[rSCAN] NaLaVO4 (space group I4mm), no spin (remark: doubtful): density of electronic states g(E) within roughly 0.4 eV on either side of the Fermi level = 0.448 states/eV per atom